ordered Ba0.75Sr0.25Mg (space group P4/mmm)
functional: DFT (r2SCAN)
elastic constant C11: 24.4 GPa
elastic constant C12: 13.9 GPa
elastic constant C13: 13.7 GPa
elastic constant C33: 25.4 GPa
elastic constant C44: 18.0 GPa
elastic constant C66: 19.5 GPa

Pt2AuGa4 (space group C2/m)
functional: DFT (r2SCAN)
elastic constant C11: 135 GPa
elastic constant C12: 121 GPa
elastic constant C13: 91.2 GPa
elastic constant C22: 131 GPa
elastic constant C23: 90.3 GPa
elastic constant C33: 273 GPa

RhVSe4 (space group Cm)
functional: r2SCAN+rVV10
elastic constant C44: 39.6 GPa
elastic constant C55: 16.7 GPa
elastic constant C66: 28.9 GPa
elastic constant C15: -7.0 GPa
elastic constant C25: -11.4 GPa
elastic constant C35: -31.4 GPa

NiPtP (space group P2_1/m)
functional: DFT (r2SCAN)
elastic constant C46: 22.1 GPa

CsZr2(PO4)3 (space group R-3c)
functional: DFT (r2SCAN)
elastic constant C11: 149 GPa
elastic constant C12: 69.2 GPa
elastic constant C13: 103 GPa
elastic constant C33: 222 GPa
elastic constant C44: 84.3 GPa
elastic constant C14: -12.4 GPa

CrSbS2 (space group R-3m)
functional: DFT (r2SCAN)
elastic constant C11: 120 GPa
elastic constant C12: 52.0 GPa
elastic constant C13: 35.7 GPa
elastic constant C33: 225 GPa
elastic constant C44: 9.7 GPa
elastic constant C14: 1.6 GPa

Y6PtSe5 (space group C2/m)
functional: DFT (r2SCAN)
elastic constant C46: 14.8 GPa

LaCrSeO6 (space group P-31c)
functional: r2SCAN+U
elastic constant C11: 279 GPa
elastic constant C12: 133 GPa
elastic constant C13: 99.4 GPa
elastic constant C33: 209 GPa
elastic constant C44: 62.0 GPa
elastic constant C15: 29.4 GPa

SrScRh4 (space group F-43m)
functional: DFT (r2SCAN)
elastic constant C11: 199 GPa
elastic constant C12: 125 GPa
elastic constant C44: 54.9 GPa

Sr2Ag4ZnSn3 (space group P-4m2)
functional: DFT (r2SCAN)
elastic constant C11: 87.4 GPa
elastic constant C12: 25.4 GPa
elastic constant C13: 52.9 GPa
elastic constant C33: 83.6 GPa
elastic constant C44: 17.3 GPa
elastic constant C66: 15.1 GPa

Li6CuB4O10 (space group P-1)
functional: DFT (r2SCAN)
elastic constant C44: 56.8 GPa
elastic constant C55: 24.8 GPa
elastic constant C66: 21.9 GPa
elastic constant C14: 10.8 GPa
elastic constant C15: -7.3 GPa
elastic constant C16: -9.9 GPa

Ca2LaRuC4 (space group C2/m)
functional: DFT (r2SCAN)
elastic constant C11: 195 GPa
elastic constant C12: 6.5 GPa
elastic constant C13: 71.0 GPa
elastic constant C22: 134 GPa
elastic constant C23: 56.2 GPa
elastic constant C33: 109 GPa

MgRh3O6 (space group P2/m)
functional: DFT (r2SCAN)
elastic constant C11: 389 GPa
elastic constant C12: 143 GPa
elastic constant C13: 150 GPa
elastic constant C22: 336 GPa
elastic constant C23: 131 GPa
elastic constant C33: 346 GPa

CeSb (space group Fm-3m)
functional: r2SCAN+rVV10
elastic constant C11: 139 GPa
elastic constant C12: 9.1 GPa
elastic constant C44: 21.7 GPa

Cr2SbS2 (space group P2_1/m)
functional: DFT (r2SCAN)
elastic constant C46: 6.4 GPa

AgAuSe2 (space group C2/m)
functional: DFT (r2SCAN)
elastic constant C44: 26.3 GPa
elastic constant C55: 9.5 GPa
elastic constant C66: 3.2 GPa
elastic constant C15: -10.5 GPa
elastic constant C25: 5.5 GPa
elastic constant C35: 1.7 GPa

Cr3V(PO4)6 (space group P1)
functional: r2SCAN+U
elastic constant C45: -2.2 GPa
elastic constant C46: -2.5 GPa
elastic constant C56: 6.1 GPa

BaMgF4 (space group Cmcm)
functional: DFT (r2SCAN)
elastic constant C44: 19.6 GPa
elastic constant C55: 57.5 GPa
elastic constant C66: 29.2 GPa

Li3RhF6 (space group R-3)
functional: DFT (r2SCAN)
elastic constant C15: 8.9 GPa

MnW(PO4)2 (space group P2_1/m)
functional: r2SCAN+U
elastic constant C44: 34.6 GPa
elastic constant C55: 34.1 GPa
elastic constant C66: 23.0 GPa
elastic constant C15: 5.9 GPa
elastic constant C25: 9.1 GPa
elastic constant C35: 13.9 GPa

Hg3SeS2 (space group Cc)
functional: r2SCAN+rVV10
elastic constant C11: 80.9 GPa
elastic constant C12: 49.8 GPa
elastic constant C13: 45.5 GPa
elastic constant C22: 80.7 GPa
elastic constant C23: 45.6 GPa
elastic constant C33: 84.6 GPa

BiAl2SbO8 (space group Cmmm)
functional: DFT (r2SCAN)
elastic constant C11: 541 GPa
elastic constant C12: 16.8 GPa
elastic constant C13: 88.8 GPa
elastic constant C22: 363 GPa
elastic constant C23: 183 GPa
elastic constant C33: 439 GPa

MgZnSnO4 (space group Imma)
functional: DFT (r2SCAN)
elastic constant C44: 103 GPa
elastic constant C55: 85.0 GPa
elastic constant C66: 54.5 GPa

Ca2HfTaP4 (space group P2/m)
functional: DFT (r2SCAN)
elastic constant C11: 185 GPa
elastic constant C12: 45.2 GPa
elastic constant C13: 60.2 GPa
elastic constant C22: 184 GPa
elastic constant C23: 60.4 GPa
elastic constant C33: 169 GPa